Simulation summary

The reaction BuSH → SBu* + H* (by S-H scission, opening one of the surface's Si-Si bonds; BuSH = butanethiol) on Si(100)-(2×1), with one H on each dimer atom (1.18 nm² cell) was studied in HSE06-D3(BJ)//r²SCAN+rVV10 (remark: r2SCAN+rVV10 missed its lab check on barriers), where its surface reaction barrier starting from the adsorbed state equals 1.37 eV and its E_TS − E(separated reactants) equals 0.87 eV. The reaction C2H3O2* + H2O → AcOH + OH* at a full inhibitor layer of acetic acid (bound by AcOH + OH* → C2H3O2* + H2O; 3.4 per nm²) on amorphous SiO2 surface bearing 4.1 OH groups per nm² (1.45 nm² cell) was studied in optB88-vdW//r²SCAN+rVV10 (remark: r2SCAN+rVV10 missed its lab check on layers' densities and losses; one patch of a glass that a learned potential made; the saddle covers only part of the step; the slab has a lower form), where its surface reaction barrier starting from the adsorbed state equals 0.59 eV and its E_TS − E(separated reactants) equals -0.02 eV. The etch step (*Ge)2(*GeH)GeF + HF(g) + H2O(g) → (*Ge)(*GeH)GeF2 + *GeH + H2O(g) (HF breaking the Ge-Ge back bond, with H2O as the proton's relay) on Ge(100)-(2×1):H with one H per dimer atom (1.28 nm² cell) was studied in RPBE//r²SCAN+rVV10 (remark: r2SCAN+rVV10 missed its lab check on barriers), where its E_act (adsorbed reactants → TS) equals 1.66 eV, its relative TS energy (separated reactants = 0) equals 1.41 eV and its reverse barrier height measured from the adsorbed product state equals 1.04 eV. The reaction SiH2Cl2(g) → SiHCl2* + H* (dissociative adsorption) at the two atoms of one dimer (bare Si and bare Si) on clean Si0.5Ge0.5(001)-2×1 (2.46 nm² cell) was studied in HSE06-D3(BJ)//r²SCAN+rVV10 (remark: r2SCAN+rVV10 missed its lab check on barriers; one random arrangement of the alloy), where its barrier height referenced to the adsorbed state equals 0.17 eV, its saddle-point energy relative to the separated reactants equals -0.36 eV, its ΔE‡_rev equals 2.09 eV and its ΔE‡_overall, largest rise from any state to a subsequent one equals 0.17 eV.